We ran LDA on iron at the rhodium position in NbRhNi₄ (F-43m) (1 in 4) and found that its mean density of states in a window of roughly ±0.4 eV centred on EF is 1.182 states/eV per atom, its electron spin polarization in an energy window around EF is -18.39 %, its net spin magnetization integrated over the cell is 5.091 μ_B and its maximum atom-resolved spin moment is 2.794 μ_B.
When platinum at the nickel position in Ni₂Zn₃Ge (Fd-3m) (1 in 8) is calculated with r2SCAN, the ΔE_sub is -0.26 eV.
We ran PBEsol on a (11-20)-oriented surface of MoRu₂Co (P-6m2) (4.0 Å film) and found that its magnetic moment is 0.45 μB per atom.
We ran PBEsol on a (10-10)-oriented surface of Y₃PdZn₃Si₂ (P-62m) (5.9 Å film) and found that its mean density of states in a window of roughly ±0.2 eV centred on EF is 0.609 states/eV per atom.
We ran WC on a (10-10)-oriented surface of VCu₂ (P6/mmm) (17.9 Å film) and found that its mean density of states in a window of roughly ±0.2 eV centred on EF is 0.743 states/eV per atom.
When a neutral tantalum-site vacancy (site 1 of 2) in TaWC (P-3m1) (48-atom cell) is calculated with PBEsol, the mean density of states in a window of roughly ±0.4 eV centred on EF is 0.413 states/eV per atom.
When a neutral antimony-site vacancy (site 5 of 6) in In₇AsSb₆ (R3m) (42-atom cell) is calculated with HSE06, the mean density of states in a window of roughly ±0.4 eV centred on EF is 0.089 states/eV per atom.
When Pd3Mg (Fmmm) is calculated with r2SCAN, the bulk modulus is 144 GPa.
We ran PBEsol on neutral oxygen in an interstitial position in W₂MnB₂ (P4/mbm) (30-atom cell) (remark: not the ground state; doubtful) and found that its maximum atom-resolved spin moment is 1.627 μ_B.
We ran r2SCAN on LaAu₂Zn₂ (I4/mmm) and found that its a is 4.155 Å and its lattice parameter c is 12.08 Å.
When a (010)-oriented surface of FePd₂Ni₆ (C2/m) (7.1 Å film) is calculated with MACE-MPA-0 (machine-learned potential), the surface energy σ is 2.21 J/m².
When hafnium at the zirconium position in cubic Laves phase ZrCo₂ (1 in 8) is calculated with HSE06 (remark: doubtful: it includes the strain energy of another functional's geometry), the ΔE_sub is -0.12 eV.
When a (010)-oriented surface of Mg₅CdS₆ (C2/m) (5.5 Å film) is calculated with HSE12, the theoretical minimum direct band gap is 1.534 eV.
When a (001)-oriented surface of ordered Ge₀.₇₅Si₀.₂₅ (P2₁/m) (13.0 Å film, hydrogen-capped) is calculated with PBEsol, the conduction band minimum below the vacuum level is 3.89 eV.
When pyrochlore Hg₂Sb₂O₇ is calculated with PBEsol, the mean density of states in a window of roughly ±0.4 eV centred on EF is 0.251 states/eV per atom.
When a neutral chromium-site vacancy in Mo₂CrIr₅ (Amm2) (32-atom cell) is calculated with r2SCAN, the mean density of states in a window of roughly ±0.4 eV centred on EF is 0.687 states/eV per atom.
When tungsten at the hafnium position in Hf₂AlGe₄ (P-4m2) (1 in 8) is calculated with HSE06 (remark: doubtful: it includes the strain energy of another functional's geometry), the ΔE_sub is 2.24 eV.
We ran PBEsol on the (11-20) surface of In4PAsSb2 (P3m1) (8.8 Å film) and found that its conduction band minimum below the vacuum level is 3.89 eV.
We ran HSE06 on zirconium at the hafnium position in HfNi₂Si₂ (P4/nmm) (1 in 8) (remark: doubtful: it relaxed to a cell whose proportions differ from the given one's by over 8%) and found that its mean density of states in a window of roughly ±0.4 eV centred on EF is 0.304 states/eV per atom.
We ran HSE06 on a (010)-oriented surface of ordered LiBr₀.₅I₀.₅ (Cm) (4.3 Å film) and found that its surface energy σ is 0.12 J/m².
We ran PBEsol on a neutral Hf vacancy (site 2 of 2) in YSc2Hf3N6 (C2/m) (36-atom cell) and found that its mean density of states in a window of roughly ±0.4 eV centred on EF is 0.189 states/eV per atom.
We ran r2SCAN on cadmium at the ruthenium position in tetragonal perovskite SrRuO₃ (I4/mcm) (1 in 8) and found that its mean density of states in a window of roughly ±0.4 eV centred on EF is 0.226 states/eV per atom, its electron spin polarization in an energy window around EF is -78.84 %, its net spin magnetization integrated over the cell is 16 μ_B and its maximum atom-resolved spin moment is 1.440 μ_B.
When Ti3TaIn2 (P4/mmm) is calculated with r2SCAN, the E_f is -0.20 eV/atom.
When ordered Sr₀.₅Ca₀.₅RuO₃ (Amm2) is calculated with r2SCAN, the a is 7.340 Å, the b is 3.182 Å and the lattice parameter c is 9.892 Å.
When silver at the platinum position in PtPdF₅ (C2/c) (1 in 4) is calculated with r2SCAN, the mean density of states in a window of roughly ±0.4 eV centred on EF is 0.304 states/eV per atom.
When potassium at the barium position (9-fold site) in Ba₃Al₂Sn₃ (P2₁/m) (1 in 12) is calculated with PBEsol, the a is 4.795 Å, the b is 16.28 Å, the lattice parameter c is 6.845 Å, the average bond length at the dopant site (9 nearest neighbors) is 3.580 Å and the change in cell volume per atom is -0.062 %.
We ran PBEsol on ordered Ta₀.₅Nb₀.₅Pd₆Zn (I4/mmm) and found that its E_f is -0.48 eV/atom.
We ran HISS on a (010)-oriented surface of ordered Mg₀.₅Zn₀.₅S (Pnma) (3.7 Å film) (remark: doubtful: the cells may differ in a second way, such as a distortion that only some of them made, so their differences needn't come from the stated change) and found that its theoretical minimum direct band gap is 4.818 eV.
We ran RS-DDH on Hf substituting for V in Ca3V2O8 (C2/m) (1 in 8) and found that its theoretical highest occupied to lowest unoccupied eigenvalue gap is 3.152 eV, its net spin magnetization integrated over the cell is 1 μ_B and its maximum atom-resolved spin moment is 0.794 μ_B.
When a neutral Zn vacancy in NbPd5Zn (P4/mmm) (28-atom cell) is calculated with PBEsol, the mean density of states in a window of roughly ±0.4 eV centred on EF is 0.501 states/eV per atom.
When a neutral hafnium-site vacancy (5-fold site) in HfSnS₃Te (Cm) (24-atom cell, from the pure elements) is calculated with rVV10, the energy of formation is 5.32 eV.
We ran HSE06 on a (11-20)-oriented surface of TiIrPt (P6₃/mmc) (8.7 Å film) and found that its theoretical Eg is 0.00 eV.